Simulation summary

DFT-r2SCAN gives KIrO2 (R-3m) a bulk modulus K of 135 GPa. DFT-r2SCAN gives ScHf2ZrOs4 (I4/mmm) a bulk modulus K of 221 GPa. DFT-r2SCAN gives Sc₅Ti₃N₈ (R-3m) a bulk modulus K of 243 GPa. r²SCAN+rVV10 gives Mg₂ZnSe₆ (P2₁/c) a bulk modulus K of 60 GPa. r²SCAN+rVV10 predicts that LaCo4Sn3Sb9 (P1) has a bulk modulus K of 97 GPa. r²SCAN+rVV10 predicts that Si2S3 (R-3) has a bulk modulus K of 25 GPa. DFT-r2SCAN predicts that ScHfCu (I4mm) has a bulk modulus K of 94 GPa. DFT-r2SCAN gives La₃Ga₂AlCr₂O₁₂ (P1) a bulk modulus K of 182 GPa.